Computed values

HfZr3Ag2 in P4mm / r2SCAN / field gradient Vzz (Hf): 5.04 ×10²¹ V/m² / field gradient's asymmetry (Hf): 0.00 / quadrupole coupling size (Hf): 410 MHz / highest NQR line (Hf): 88.0 MHz
C14H8Cl2O2 in P2/c / r2SCAN+rVV10 / field gradient Vzz (O): -17.6 ×10²¹ V/m² / field gradient's asymmetry (O): 0.28 / quadrupole coupling size (O): 10.9 MHz / highest NQR line (O): 3.22 MHz / field gradient Vzz (Cl): 34.2 ×10²¹ V/m² / field gradient's asymmetry (Cl): 0.15
CrSn2V3(PO4)6 in P1 / r2SCAN+U / field gradient Vzz (Cr): -0.43 ×10²¹ V/m² / field gradient's asymmetry (Cr): 0.50 / quadrupole coupling size (Cr): 1.57 MHz / highest NQR line (Cr): 0.817 MHz
AcCuSb2 in P4/nmm / r2SCAN+rVV10 / field gradient Vzz (Ac): 1.86 ×10²¹ V/m² / field gradient's asymmetry (Ac): 0.00 / field gradient Vzz (Cu): -0.04 ×10²¹ V/m² / field gradient's asymmetry (Cu): 0.00 / quadrupole coupling size (Cu): 0.225 MHz / highest NQR line (Cu): 0.113 MHz
Pr7Ni3 in P63mc / r2SCAN / field gradient Vzz (Ni): 5.38 ×10²¹ V/m² / field gradient's asymmetry (Ni): 0.74 / quadrupole coupling size (Ni): 21.1 MHz / highest NQR line (Ni): 11.5 MHz
Ca2InRhO6 in P21/c / r2SCAN / field gradient Vzz (Ca): -2.92 ×10²¹ V/m² / field gradient's asymmetry (Ca): 0.61 / quadrupole coupling size (Ca): 2.88 MHz / highest NQR line (Ca): 0.592 MHz / field gradient Vzz (In): 6.05 ×10²¹ V/m² / field gradient's asymmetry (In): 0.78
FeP3O11 in C2/c / r2SCAN+U / field gradient Vzz (Fe): -1.28 ×10²¹ V/m² / field gradient's asymmetry (Fe): 0.88
WCo2B4 in Immm / r2SCAN / field gradient Vzz (W): 7.60 ×10²¹ V/m² / field gradient's asymmetry (W): 0.46 / field gradient Vzz (Co): 2.03 ×10²¹ V/m² / field gradient's asymmetry (Co): 0.44 / quadrupole coupling size (Co): 20.7 MHz / highest NQR line (Co): 4.34 MHz
FeNiAl2 in P4/mmm / r2SCAN / field gradient Vzz (Al): 0.25 ×10²¹ V/m² / field gradient's asymmetry (Al): 0.00 / quadrupole coupling size (Al): 0.893 MHz / highest NQR line (Al): 0.268 MHz
Fe2NiPd9 in P4/mmm / r2SCAN / field gradient Vzz (Fe): -0.69 ×10²¹ V/m² / field gradient's asymmetry (Fe): 0.00 / field gradient Vzz (Ni): 5.35 ×10²¹ V/m² / field gradient's asymmetry (Ni): 0.00 / quadrupole coupling size (Ni): 21.0 MHz / highest NQR line (Ni): 10.5 MHz
AgGaAl in C2/m / r2SCAN / field gradient Vzz (Al): -1.31 ×10²¹ V/m² / field gradient's asymmetry (Al): 0.04 / quadrupole coupling size (Al): 4.66 MHz / highest NQR line (Al): 1.40 MHz
Eu2Os2Si2B in C2/m / r2SCAN / field gradient Vzz (B): -2.33 ×10²¹ V/m² / field gradient's asymmetry (B): 0.27 / quadrupole coupling size (B): 2.29 MHz / highest NQR line (B): 1.16 MHz